{"compound": "RhCl(CO)2* + H* -> Rh(CO)2* + HCl* on Rh (100)", "method": "harmonic transition-state theory on optB88-vdW//rev-vdW-DF2", "remark": "the same calculation in rev-vdW-DF2 missed its lab check on barriers; close to its periodic image, so may depend on the cell's size; the path's real top is probably higher; only an estimate, as no saddle converged; a reactant or product has no intact minimum", "log10 of the forward rate constant in s⁻¹ (200 °C, per site at unit coverages)": -1.9, "log10 of the forward rate constant in s⁻¹ (300 °C, per site at unit coverages)": 1.0, "log10 of the forward rate constant in s⁻¹ (400 °C, per site at unit coverages)": 3.0}
{"compound": "migration of the cyclic ligand from Ru(cyclo[C(CH2CH2)CHCHCHCH])* onto the Al/Ru-terminated RuAl(110) surface, leaving a bare Ru adatom", "method": "harmonic transition-state theory on r2SCAN+rVV10//rev-vdW-DF2", "remark": "the same calculation in rev-vdW-DF2 missed its lab check on barriers; the saddle has no imaginary mode on a rigid slab; a much lower path may exist; DFT didn't follow the whole path; the slab's lower magnetic state isn't used", "log10 of the forward rate constant in s⁻¹ (200 °C)": -4.8, "log10 of the forward rate constant in s⁻¹ (300 °C)": -1.6, "log10 of the forward rate constant in s⁻¹ (400 °C)": 0.6, "log10 of the backward rate constant in s⁻¹ (300 °C, per site at unit coverages)": 4.9}
{"compound": "SiH(CH3)3* dissociation to SiH(CH3)2* + CH3* on Ru(0001) with 2.5 acac/nm² preadsorbed", "system": "1.59 nm² cell, acac: acetylacetonate", "method": "harmonic transition-state theory on RPBE//rev-vdW-DF2", "remark": "the saddle has no imaginary mode on a rigid slab; DFT didn't follow the whole path; an earlier saddle may be higher; may be too fast, as any rise to the separated fragments isn't counted", "log10 of the forward rate constant in s⁻¹ (200 °C)": -10.1, "log10 of the forward rate constant in s⁻¹ (300 °C)": -6.7, "log10 of the forward rate constant in s⁻¹ (400 °C)": -4.3}
{"compound": "decomposition of Ta(CH3)3Cl2* to Ta(CH2)(CH3)2Cl2* + H* over silicon-terminated TaSi2(10-12) with preadsorbed tantalum (17.7 atoms/nm²)", "system": "1.53 nm² cell", "method": "harmonic transition-state theory on r2SCAN+rVV10//rev-vdW-DF2", "remark": "the same calculation in rev-vdW-DF2 missed its lab check on clean surfaces' barriers; the surface itself rearranges; it may split as it lands; the layer has a lower arrangement that the search missed; may be too fast, as any rise to the separated fragments isn't counted", "log10 of the forward rate constant in s⁻¹ (200 °C)": 8.1, "log10 of the forward rate constant in s⁻¹ (300 °C)": 9.2, "log10 of the forward rate constant in s⁻¹ (400 °C)": 10.0}
{"compound": "reaction Ti(C6H6)2* → Ti(cyclo[CCHCHCHCHCH])(C6H6)* + H* on Si-terminated C54-TiSi2(111) precovered with 8.8 Si per nm²", "system": "1.82 nm² cell", "method": "harmonic transition-state theory on rev-vdW-DF2", "remark": "this method missed its lab check on clean surfaces' barriers; the search may have missed a lower arrangement of the layer; may be too fast, as any rise to the separated fragments isn't counted", "log10 of the forward rate constant in s⁻¹ (200 °C)": 1.9, "log10 of the forward rate constant in s⁻¹ (300 °C)": 3.8, "log10 of the forward rate constant in s⁻¹ (400 °C)": 5.1, "log10 of the reaction probability per collision from the gas (300 °C)": 0.0}
{"compound": "the reaction TiI4* + H* → TiI3* + HI* on Al-terminated Al3Ti(110) precovered with 17.1 H per nm²", "system": "1.4 nm² cell", "method": "harmonic transition-state theory on r2SCAN+rVV10//rev-vdW-DF2", "remark": "the same calculation in rev-vdW-DF2 missed its lab check on clean surfaces' barriers; the surface itself rearranges; the layer rearranges into a higher form than its reference, and a lower one may exist; an adsorbed state may be short-lived; it may split as it lands; close to its periodic image, so may depend on the cell's size; the search may have missed a lower arrangement of the layer; may be too fast, as any rise to the separated fragments isn't counted", "log10 of the forward rate constant in s⁻¹ (200 °C, per site at unit coverages)": -2.6, "log10 of the forward rate constant in s⁻¹ (300 °C, per site at unit coverages)": 0.2, "log10 of the forward rate constant in s⁻¹ (400 °C, per site at unit coverages)": 2.1}
{"compound": "reaction Al(C2H5)3* → Al(C2H5)2* + C2H5* on Al-terminated γ-TiAl(110) precovered with 8.8 CH3 per nm²", "system": "1.37 nm² cell", "method": "harmonic transition-state theory on RPBE//rev-vdW-DF2", "remark": "the surface itself rearranges; the layer has a lower arrangement that the search missed; the search may have missed a lower arrangement of the layer; may include a further rebuilding of the surface; the layer is metastable; may be too fast, as any rise to the separated fragments isn't counted; the reactant is unbound in this method, so this means little", "log10 of the forward rate constant in s⁻¹ (200 °C)": -18.6, "log10 of the forward rate constant in s⁻¹ (300 °C)": -13.6, "log10 of the forward rate constant in s⁻¹ (400 °C)": -10.0}
{"compound": "the reaction Al(EtCp)Cl2* → AlCl2* + (EtCp)* on Al/Co-terminated CoAl(110)", "method": "harmonic transition-state theory on RPBE//rev-vdW-DF2", "remark": "an adsorbate's ring lies on the surface, and has nearly left its metal; the program warned about an electronic state", "log10 of the forward rate constant in s⁻¹ (200 °C)": 10.2, "log10 of the forward rate constant in s⁻¹ (300 °C)": 10.8, "log10 of the forward rate constant in s⁻¹ (400 °C)": 11.2}
{"compound": "breakup of surface-bound NH3 into an adsorbed NH2 fragment and one hydrogen adatom on the scandium/silicon-terminated (010) face of ScSi (c the shortest axis, b the longest)", "method": "harmonic transition-state theory on r2SCAN+rVV10//rev-vdW-DF2", "remark": "the same calculation in rev-vdW-DF2 missed its lab check on barriers", "log10 of the forward rate constant in s⁻¹ (200 °C)": 2.1, "log10 of the forward rate constant in s⁻¹ (300 °C)": 3.9, "log10 of the forward rate constant in s⁻¹ (400 °C)": 5.1, "log10 of the backward rate constant in s⁻¹ (300 °C, per site at unit coverages)": -3.0, "log10 of the reaction probability per collision from the gas (300 °C)": -1.8}
{"compound": "Al(C2H5)3* → Al(C2H5)2* + C2H5* step on a mixed Al/Sc-terminated Al3Sc(111) slab carrying 6.9 co-adsorbed Br per nm²", "system": "1.16 nm² cell", "method": "harmonic transition-state theory on RPBE//rev-vdW-DF2", "remark": "may be too fast, as any rise to the separated fragments isn't counted; the reactant is unbound in this method, so this means little", "log10 of the forward rate constant in s⁻¹ (200 °C)": 0.4, "log10 of the forward rate constant in s⁻¹ (300 °C)": 2.5, "log10 of the forward rate constant in s⁻¹ (400 °C)": 3.9}
{"compound": "CH3OH* → CH2OH* + H* on Ir(111) precovered with 3.9 CO/nm²", "system": "1.03 nm² cell", "method": "harmonic transition-state theory on RPBE//rev-vdW-DF2", "remark": "the reactant is unbound in this method, so this means little", "log10 of the forward rate constant in s⁻¹ (200 °C)": 2.7, "log10 of the forward rate constant in s⁻¹ (300 °C)": 4.4, "log10 of the forward rate constant in s⁻¹ (400 °C)": 5.6}
{"compound": "reaction MoH(Cp)* → MoH* + (Cp)* on Mo/Si-terminated tetragonal MoSi2(110)", "method": "harmonic transition-state theory on optB88-vdW//rev-vdW-DF2", "remark": "the same calculation in rev-vdW-DF2 missed its lab check on barriers; the saddle has no imaginary mode on a rigid slab", "log10 of the forward rate constant in s⁻¹ (200 °C)": -14.0, "log10 of the forward rate constant in s⁻¹ (300 °C)": -9.1, "log10 of the forward rate constant in s⁻¹ (400 °C)": -5.7, "log10 of the backward rate constant in s⁻¹ (300 °C, per site at unit coverages)": 10.8}
{"compound": "surface reaction SiH4_ad → SiH3_ad + H_ad on Si-terminated WSi2(112) (tetragonal phase) in the presence of 18.5 coadsorbed W per nm²", "system": "1.24 nm² cell", "method": "harmonic transition-state theory on r2SCAN+rVV10//rev-vdW-DF2", "remark": "the same calculation in rev-vdW-DF2 missed its lab check on clean surfaces' barriers; an adsorbed state may be short-lived; it may split as it lands; the surface itself rearranges; the layer rearranges into a higher form than its reference, and a lower one may exist; the layer is metastable; only an estimate, as no saddle converged", "log10 of the forward rate constant in s⁻¹ (200 °C)": 9.1, "log10 of the forward rate constant in s⁻¹ (300 °C)": 9.7, "log10 of the forward rate constant in s⁻¹ (400 °C)": 10.2}
{"compound": "reaction Co(iPr-dad)2* → Co(CH3CH(CH3)NCHCNCH(CH3)CH3)(iPr-dad)* + H* on Si-terminated CoSi2(111) precovered with 0.7 iPr-dad per nm²", "system": "1.49 nm² cell, iPr-dad: 1,4-diisopropyl-1,4-diazabutadiene", "method": "harmonic transition-state theory on rev-vdW-DF2", "remark": "this method missed its lab check on clean surfaces' barriers; may be too fast, as any rise to the separated fragments isn't counted", "log10 of the forward rate constant in s⁻¹ (200 °C)": 2.2, "log10 of the forward rate constant in s⁻¹ (300 °C)": 3.7, "log10 of the forward rate constant in s⁻¹ (400 °C)": 4.8}
{"compound": "dissociation of adsorbed CH3C into adsorbed CH3 and adsorbed carbon on the Ni/Si-terminated NiSi(010) surface (axis setting b < a < c)", "method": "harmonic transition-state theory on rev-vdW-DF2", "remark": "this method missed its lab check on barriers; the barrier may be too low, as DFT didn't follow the whole path", "log10 of the forward rate constant in s⁻¹ (200 °C)": -0.6, "log10 of the forward rate constant in s⁻¹ (300 °C)": 1.8, "log10 of the forward rate constant in s⁻¹ (400 °C)": 3.5, "log10 of the backward rate constant in s⁻¹ (300 °C, per site at unit coverages)": 2.3}
{"compound": "adsorbed CH3CH2CH2 → adsorbed CH3CH2CH + adsorbed H on θ-CuAl2(101) with Al/Cu termination", "method": "harmonic transition-state theory on RPBE//rev-vdW-DF2", "log10 of the forward rate constant in s⁻¹ (200 °C)": -0.9, "log10 of the forward rate constant in s⁻¹ (300 °C)": 1.5, "log10 of the forward rate constant in s⁻¹ (400 °C)": 3.2, "log10 of the backward rate constant in s⁻¹ (300 °C, per site at unit coverages)": 6.9}
{"compound": "SiI3OH(ads) → SiI3(ads) + OH(ads) on Mo5Si3(110) with Si termination", "method": "harmonic transition-state theory on r2SCAN+rVV10//rev-vdW-DF2", "remark": "the same calculation in rev-vdW-DF2 missed its lab check on barriers; an adsorbed state has a lower form, perhaps behind a barrier; the path may rise further; only an estimate, as no saddle converged", "log10 of the forward rate constant in s⁻¹ (200 °C)": 9.7, "log10 of the forward rate constant in s⁻¹ (300 °C)": 10.3, "log10 of the forward rate constant in s⁻¹ (400 °C)": 10.7}
{"compound": "MoO2Br2* + B* → MoO2Br* + BBr* on Mo(110) (23.2 B/nm² precoverage)", "system": "1.12 nm² cell", "method": "harmonic transition-state theory on RPBE//rev-vdW-DF2", "remark": "a ligand has nearly left the adsorbed molecule; may be too fast, as any rise to the separated fragments isn't counted", "log10 of the forward rate constant in s⁻¹ (200 °C, per site at unit coverages)": 2.4, "log10 of the forward rate constant in s⁻¹ (300 °C, per site at unit coverages)": 4.2, "log10 of the forward rate constant in s⁻¹ (400 °C, per site at unit coverages)": 5.4}
{"compound": "the reaction C2H4* → CH2CH* + H* on Al/Cu-terminated η2-CuAl(001) (axes b < c < a)", "method": "harmonic transition-state theory on r2SCAN+rVV10//rev-vdW-DF2", "remark": "the same calculation in rev-vdW-DF2 missed its lab check on barriers", "log10 of the forward rate constant in s⁻¹ (200 °C)": -0.4, "log10 of the forward rate constant in s⁻¹ (300 °C)": 2.0, "log10 of the forward rate constant in s⁻¹ (400 °C)": 3.7, "log10 of the backward rate constant in s⁻¹ (300 °C, per site at unit coverages)": 9.8, "log10 of the reaction probability per collision from the gas (300 °C)": -3.0}
{"compound": "Co(CO)3(NO)* → Co(CO)2(NO)* + CO* on CH3-precovered (5.1 nm⁻²) Co/Si-terminated CoSi(100)", "system": "1.17 nm² cell", "method": "harmonic transition-state theory on optB88-vdW//rev-vdW-DF2", "remark": "the same calculation in rev-vdW-DF2 missed its lab check on clean surfaces' barriers; the surface itself rearranges; the layer rearranges into a higher form than its reference, and a lower one may exist; an adsorbed state may be short-lived; the barrier may be too high, as the path starts above the reactants' lowest state; may be too fast, as any rise to the separated fragments isn't counted", "log10 of the forward rate constant in s⁻¹ (200 °C)": 2.6, "log10 of the forward rate constant in s⁻¹ (300 °C)": 4.3, "log10 of the forward rate constant in s⁻¹ (400 °C)": 5.5}
{"compound": "the reaction TaI5* → TaI4* + I* on Al-terminated Al3Ta(110) precovered with 5.7 I per nm²", "system": "1.4 nm² cell", "method": "harmonic transition-state theory on optB88-vdW//rev-vdW-DF2", "remark": "the same calculation in rev-vdW-DF2 missed its lab check on clean surfaces' barriers; the layer rearranges into a higher form than its reference, and a lower one may exist; no saddle was found on the path; may be too fast, as any rise to the separated fragments isn't counted", "log10 of the forward rate constant in s⁻¹ (200 °C)": 7.3, "log10 of the forward rate constant in s⁻¹ (300 °C)": 8.5, "log10 of the forward rate constant in s⁻¹ (400 °C)": 9.3}
{"compound": "elementary step MoCl3* → MoCl2* + Cl* on the Si-terminated (110) surface of Mo3Si at a preadsorbed Si coverage of 17.7 nm⁻²", "system": "1.35 nm² cell", "method": "harmonic transition-state theory on optB88-vdW//rev-vdW-DF2", "remark": "the same calculation in rev-vdW-DF2 missed its lab check on clean surfaces' barriers; the surface itself rearranges; an adsorbed state may be short-lived; the search may have missed a lower arrangement of the layer", "log10 of the forward rate constant in s⁻¹ (200 °C)": 11.1, "log10 of the forward rate constant in s⁻¹ (300 °C)": 11.4, "log10 of the forward rate constant in s⁻¹ (400 °C)": 11.6, "log10 of the backward rate constant in s⁻¹ (300 °C, per site at unit coverages)": 5.7}
{"compound": "decomposition of NbF5* to NbF4* + F* over silicon-terminated NbSi2(10-12) with preadsorbed hydrogen (9.8 atoms/nm²)", "system": "1.53 nm² cell", "method": "harmonic transition-state theory on r2SCAN+rVV10//rev-vdW-DF2", "remark": "the same calculation in rev-vdW-DF2 missed its lab check on clean surfaces' barriers; it may split as it lands; the layer rearranges into a higher form than its reference, and a lower one may exist; may be too fast, as any rise to the separated fragments isn't counted", "log10 of the forward rate constant in s⁻¹ (200 °C)": 7.4, "log10 of the forward rate constant in s⁻¹ (300 °C)": 8.1, "log10 of the forward rate constant in s⁻¹ (400 °C)": 8.6}
{"compound": "the reaction Ni(CH3CH(CH2)CH3)Cl* + H* → NiCl* + CH3CH(CH3)CH3* on Al-terminated Ni2Al3(10-11)", "method": "harmonic transition-state theory on r2SCAN+rVV10//rev-vdW-DF2", "remark": "the same calculation in rev-vdW-DF2 missed its lab check on barriers; the path may rise further; only an estimate, as no saddle converged", "log10 of the forward rate constant in s⁻¹ (200 °C, per site at unit coverages)": 1.5, "log10 of the forward rate constant in s⁻¹ (300 °C, per site at unit coverages)": 3.5, "log10 of the forward rate constant in s⁻¹ (400 °C, per site at unit coverages)": 4.9, "log10 of the backward rate constant in s⁻¹ (300 °C, per site at unit coverages)": 5.4}